rev-vdW-DF2//r2SCAN+rVV10 predicts that the reaction HfCp2Cl2 → C10H9Cl2Hf* + H* (by C-H scission; HfCp2Cl2 = dichlorobis(cyclopentadienyl)hafnium) at a full inhibitor layer of acetylacetone (enol) (bound by Hacac → C5H7O2* + ½ H2; 2.5 per nm²) on clean (0001) facet of Ru (supercell area of 1.57 nm²) (remark: not checked against measurements; an unconfirmed saddle; the inhibitors move aside, over an unknown barrier) has an energy of the transition state with respect to the separated reactants of 0.94 eV, an energy barrier with respect to the adsorbed state of 1.77 eV and a ΔETS = ETS(with inhibitor) − ETS(without inhibitor), best site on each surface of 2.54 eV.
r2SCAN+rVV10 gives the reaction MoO2Cl2 → MoO2Cl2* (between the inhibitors) at a full inhibitor layer of ethanol (bound by EtOH → C2H5O* + ½ H2; 5.9 per nm²) on bare Mo(110) (1.54 nm² cell) (remark: not checked against measurements; the inhibitors move aside, over an unknown barrier; the top may be a constrained point on the way into the layer) an energy of the transition state with respect to the separated reactants of -0.94 eV.
rev-vdW-DF2//r2SCAN+rVV10 predicts that the reaction N-H* + Ta(NtBu)(NMe2)3 → N-Ta(NHtBu)(NMe2)3* (Ta(NtBu)(NMe2)3 = (tert-butylimido)tris(dimethylamido)tantalum) on a-Si3N4 with 4.3 NH2/nm² and 4.3 NH/nm² (supercell area of 1.16 nm²) (remark: r2SCAN+rVV10 missed its lab check on barriers; its edge-sharing tetrahedra may be unusually reactive; one patch of a glass that a learned potential made; the slab has a lower form) has an energy of the transition state with respect to the separated reactants of -0.29 eV.
ωB97M-V//r2SCAN+rVV10 gives the reaction MoCl5 → MoCl4* + Cl* at a full inhibitor layer of bis(dimethylamino)dimethylsilane (bound by SiMe2(NMe2)2 + H* → SiC4H12N* + C2H7N; 2.3 per nm²), less one molecule per cell, on hydroxylated m-ZrO2(-111) with 4.5 bridging OH/nm² (supercell area of 1.33 nm²) (remark: not checked against measurements; from a constrained structure, not a true saddle) an energy of the transition state with respect to the separated reactants of -2.89 eV, an energy barrier with respect to the adsorbed state of 1.06 eV and a ΔETS = ETS(with inhibitor) − ETS(without inhibitor), best site on each surface of 0.42 eV.
rev-vdW-DF2//r2SCAN+rVV10 gives the reaction LaCp3 → C15H14La* + H* (by C-H scission; LaCp3 = tris(cyclopentadienyl)lanthanum) on clean (110) facet of W (supercell area of 1.13 nm²) (remark: r2SCAN+rVV10 missed its lab check on barriers; crowded by its periodic images) an energy of the transition state with respect to the separated reactants of -2.95 eV.
ωB97M-V//r2SCAN+rVV10 gives the reaction [C4H9O3P]H* + Hf(MeCp)2Me(OMe) → [C4H9O3P]Hf(MeCp)2(OMe)* + CH4 (Hf(MeCp)2Me(OMe) = methoxo(methyl)bis(methylcyclopentadienyl)hafnium) at a full inhibitor layer of butylphosphonic acid (bound by BuPO3H2 + OH* → PC4H10O3* + H2O; 3.3 per nm²), less one molecule per cell, on OH-terminated amorphous HfO2 (6.7 OH nm⁻²) (supercell area of 1.19 nm²) (remark: not checked against measurements; an unconfirmed saddle; one patch of a glass that a learned potential made) an energy of the transition state with respect to the separated reactants of -0.19 eV and an energy barrier with respect to the adsorbed state of 1.05 eV.
r2SCAN+rVV10 gives the reaction [C6H6N]* + HfCpCl3 → Cl* + [C6H6N]Hf(C5H5)Cl2 (HfCpCl3 = trichloro(cyclopentadienyl)hafnium) at a full inhibitor layer of aniline (bound by aniline → C6H6N* + ½ H2; 5.4 per nm²) on bare Cu(111) (1.48 nm² cell) (remark: not checked against measurements; a surface atom is drawn up, over an unknown barrier; an inhibitor lifts off the surface, over an unknown barrier; from a constrained structure, not a true saddle; includes a rearrangement of the surface; the top may be a constrained point on the way into the layer; the true top may be higher) an energy of the transition state with respect to the separated reactants of 1.57 eV and an energy barrier with respect to the adsorbed state of 2.04 eV.
optB88-vdW//r2SCAN+rVV10 gives the reaction [C5H15N2Si]* + Ru(tmm)(CO)3 → [C5H15N2Si]Ru(tmm)(CO)2* + CO (Ru(tmm)(CO)3 = tricarbonyl(trimethylenemethane)ruthenium) at a full inhibitor layer of tris(dimethylamino)(methyl)silane (bound by SiMe(NMe2)3 + H* → SiC5H15N2* + C2H7N; 0.7 per nm²) on methylated amorphous SiO2 (a model of SiOCH), with 2.8 Si-CH3 and 1.4 OH per nm² (1.45 nm² cell) (remark: not checked against measurements; an unconfirmed saddle; one patch of a glass that a learned potential made; the slab may have a lower form) an energy of the transition state with respect to the separated reactants of 1.24 eV and an energy barrier with respect to the adsorbed state of 2.02 eV.
optB88-vdW//r2SCAN+rVV10 predicts that the reaction O-H* + Ru(EtCp)2 → O-Ru(EtCp)* + EtCpH (Ru(EtCp)2 = bis(ethylcyclopentadienyl)ruthenium) at a full inhibitor layer of ethanol (bound by EtOH + OH* → C2H5O* + H2O; 5.4 per nm²) on OH-terminated amorphous Al2O3 (7.2 OH nm⁻²) (supercell area of 1.11 nm²) (remark: not checked against measurements; a higher saddle may lie on the way; from a constrained structure, not a true saddle; one patch of a glass that a learned potential made; the slab has a lower form) has an energy of the transition state with respect to the separated reactants of 3.39 eV, an energy barrier with respect to the adsorbed state of 4.39 eV and a ΔETS = ETS(with inhibitor) − ETS(without inhibitor), best site on each surface of 2.86 eV.
optB88-vdW//r2SCAN+rVV10 gives the reaction MoCl5 → MoCl4* + Cl* at a full inhibitor layer of acetic acid (bound by AcOH → C2H3O2* + ½ H2; 7.2 per nm²), less one molecule per cell, on clean (111) facet of Pt (supercell area of 1.67 nm²) (remark: not checked against measurements; the inhibitors move aside, over an unknown barrier) an energy of the transition state with respect to the separated reactants of 0.22 eV, a ΔETS = ETS(with inhibitor) − ETS(without inhibitor), best site on each surface of 2.56 eV and a final-state energy with products adsorbed, relative to reactants at infinite separation of 0.18 eV.
r2SCAN+rVV10 gives the reaction Si-F + H2 → Si-H + HF of one molecule with one Si-F bond in fluorosilicate glass (SiOF) with 7% F (modelled as Si36F8O68) (at one 1.59 Å bond picked for a low transition state, with the attacked Si bonded to F at 1.59, O at 1.60, O at 1.60 and O at 1.62 Å, and the leaving F to 1 Si) (remark: barely checked against measurements; the glass is a bond-switching model; probably about 0.2 eV too low, to judge by coupled cluster on molecules) a transition-state energy relative to the gas-phase molecule and pristine glass of 2.45 eV and an energy barrier relative to the most stable pre-reaction complex at the bond of 2.58 eV.
r2SCAN+rVV10 predicts that the reaction [C4H9S]* + MoO2Cl2 → Cl* + [C4H9S]MoO2Cl at a full inhibitor layer of butanethiol (bound by BuSH → C4H9S* + ½ H2; 6.1 per nm²) on clean (0001) facet of Co (supercell area of 1.47 nm²) (remark: not checked against measurements; from a constrained structure, not a true saddle; the top may be a constrained point on the way into the layer) has an energy of the transition state with respect to the separated reactants of 1.80 eV.
PBE0-D3(BJ) on r2SCAN+rVV10 geometries gives the reaction Si-O + HCl → Si-Cl + H-O of one molecule with one Si-O bond in amorphous SiO2 with one OH group per six Si atoms (Si36O75H6 model) (lowest value found among bonds of this type) (remark: barely checked against measurements; the glass is a bond-switching model; probably about 0.2 eV too low, to judge by coupled cluster on molecules; a higher saddle may lie on the way) a transition-state energy relative to the gas-phase molecule and pristine glass of 0.68 eV.
r2SCAN+rVV10 predicts that the reaction MoO2Cl2 → MoO2Cl* + Cl* at a full inhibitor layer of 1,2,4-triazole (bound by triazole → C2H2N3* + ½ H2; 5.6 per nm²), less one molecule per cell, on TiN(100) (clean surface) (supercell area of 1.78 nm²) (remark: not checked against measurements; its electronic state is in doubt) has an energy of the transition state with respect to the separated reactants of -1.18 eV, an energy barrier with respect to the adsorbed state of 0.83 eV, a ΔETS = ETS(with inhibitor) − ETS(without inhibitor), best site on each surface of 2.78 eV and a final-state energy with products adsorbed, relative to reactants at infinite separation of -1.80 eV.
r2SCAN on r2SCAN+rVV10 geometries predicts that the reaction Si-N + H2O → Si-OH + H-N of one molecule with one Si-N bond in amorphous SiCN:H dielectric whose H atomic fraction is 21% (represented by Si46N32C26H28) (at one 1.79 Å bond picked for a low transition state and for a low product, with the attacked Si bonded to 1 H and 3 N, and the leaving N to 3 Si at angles of 89° and 120° to the bond) (remark: barely checked against measurements; the glass is a bond-switching model; this glass's gap and easiest reactions may be those of defects; probably about 0.2 eV too low, to judge by coupled cluster on molecules; the highest of 2 saddles) has a transition-state energy relative to the gas-phase molecule and pristine glass of 0.51 eV and an energy barrier relative to the most stable pre-reaction complex at the bond of 1.00 eV.